First-principles data

At the HSE06 on r2SCAN geometries level, P-substituted SiGe (F-43m, 3.7% P occupancy on the Ge site, 8.7×10²⁰ cm⁻³) (ordered alloy, periodic array of neutral dopants, at the undoped r2SCAN lattice, no spin-orbit coupling) (remark: this method missed its lab check) shows an optical effective mass (undoped host with as many electrons in rigid bands) of 0.368 m_e and a unscreened plasma energy (undoped host with as many electrons in rigid bands) of 1.80 eV.

At the LAK on r2SCAN geometries level, SiGe (space group F-43m) doped with Bi to 1.5×10²¹ cm⁻³ (6.25% substitution of Si) (ordered alloy, periodic array of neutral dopants, at the undoped r2SCAN lattice, no spin-orbit coupling) (remark: the same calculation in HSE06 missed its lab check) shows an optical effective mass (undoped host with as many electrons in rigid bands) of 0.406 m_e and a unscreened plasma energy (undoped host with as many electrons in rigid bands) of 2.23 eV.

At the TASK on r2SCAN geometries level, In-substituted SiGe (F-43m, 0.926% In occupancy on the Si site, 2.2×10²⁰ cm⁻³) (ordered alloy, periodic array of neutral dopants, at the undoped r2SCAN lattice, no spin-orbit coupling) (remark: the same calculation in HSE06 missed its lab check) shows an optical effective mass (undoped host with as many holes in rigid bands) of 0.264 m_e and a unscreened plasma energy (undoped host with as many holes in rigid bands) of 1.07 eV.

At the LAK on r2SCAN geometries level, P-doped 3C-SiC (F-43m) with 3.12% of the Si sites substituted (1.5×10²¹ cm⁻³) (periodic array of neutral dopants, at the undoped r2SCAN lattice, no spin-orbit coupling) (remark: the same calculation in HSE06 missed its lab check) shows an optical effective mass (undoped host with as many electrons in rigid bands) of 0.379 m_e and a unscreened plasma energy (undoped host with as many electrons in rigid bands) of 2.34 eV.

According to HSE06 on r2SCAN geometries, SiGe (F-43m) with Sb on 6.25% of the Ge sites (1.5×10²¹ cm⁻³) (ordered alloy, periodic array of neutral dopants, at the undoped r2SCAN lattice, no spin-orbit coupling) (remark: this method missed its lab check) has an optical effective mass (undoped host with as many electrons in rigid bands) of 0.380 m_e and a unscreened plasma energy (undoped host with as many electrons in rigid bands) of 2.31 eV.

According to r²SCAN, Si3Ge (P-4m2) with B on 12.5% of the Ge sites (1.5×10²¹ cm⁻³) (ordered alloy, periodic array of neutral dopants, at the undoped r2SCAN lattice, no spin-orbit coupling) (remark: the same calculation in HSE06 missed its lab check) has an optical effective mass (undoped host with as many holes in rigid bands) of 0.373 m_e and a unscreened plasma energy (undoped host with as many holes in rigid bands) of 2.36 eV.

At the r²SCAN level, Al-doped 3C-SiC (F-43m) with 6.25% of the Si sites substituted (3.0×10²¹ cm⁻³) (periodic array of neutral dopants, at the undoped r2SCAN lattice, no spin-orbit coupling) (remark: the same calculation in HSE06 missed its lab check) shows an optical effective mass (undoped host with as many holes in rigid bands) of 0.734 m_e and a unscreened plasma energy (undoped host with as many holes in rigid bands) of 2.38 eV.

At the LAK on r2SCAN geometries level, 3C-SiC (F-43m) with P on 0.926% of the Si sites (4.5×10²⁰ cm⁻³) (periodic array of neutral dopants, at the undoped r2SCAN lattice, no spin-orbit coupling) (remark: the same calculation in HSE06 missed its lab check) shows an optical effective mass (undoped host with as many electrons in rigid bands) of 0.337 m_e and a unscreened plasma energy (undoped host with as many electrons in rigid bands) of 1.35 eV.

According to LAK on r2SCAN geometries, Si3Ge (P-4m2) with B on 4.17% of the Si sites (1.5×10²¹ cm⁻³) (ordered alloy, periodic array of neutral dopants, site beside 4 Si, at the undoped r2SCAN lattice, site symmetry -42m, no spin-orbit coupling) (remark: the same calculation in HSE06 missed its lab check; another form is close in energy, and other methods may prefer it) has an optical effective mass (undoped host with as many holes in rigid bands) of 0.389 m_e and a unscreened plasma energy (undoped host with as many holes in rigid bands) of 2.31 eV.

According to TASK on r2SCAN+rVV10 geometries, hexagonal MoS2 (2H, P63/mmc) with 6.25% P occupancy of the S site (2.3×10²¹ P atoms/cm³) (bulk layered crystal, periodic array of neutral dopants, at the undoped r2SCAN+rVV10 lattice, no spin-orbit coupling) (remark: the same calculation in HSE06 missed its lab check) has an optical effective mass (undoped host with as many holes in rigid bands) of 0.937 m_e and a unscreened plasma energy (undoped host with as many holes in rigid bands) of 1.84 eV.

At the LAK on r2SCAN+rVV10 geometries level, 2H-WSe2 (P63/mmc) with P on 1.56% of the Se sites (5.0×10²⁰ cm⁻³) (bulk layered crystal, periodic array of neutral dopants, at the undoped r2SCAN+rVV10 lattice, no spin-orbit coupling) (remark: the same calculation in HSE06 missed its lab check) shows an optical effective mass (undoped host with as many holes in rigid bands) of 0.837 m_e and a unscreened plasma energy (undoped host with as many holes in rigid bands) of 0.911 eV.

At the HSE06 on r2SCAN geometries level, As-substituted 4H-SiC (P63mc, 2.78% of Si atoms replaced, dopant density 1.3×10²¹ cm⁻³) (periodic array of neutral dopants, site beside 4 C (quasi-cubic), at the undoped r2SCAN lattice, site symmetry 3m, no spin-orbit coupling) (remark: this method missed its lab check; another form is close in energy, and other methods may prefer it) shows an optical effective mass (undoped host with as many electrons in rigid bands) of 0.433 m_e and a unscreened plasma energy (undoped host with as many electrons in rigid bands) of 2.07 eV.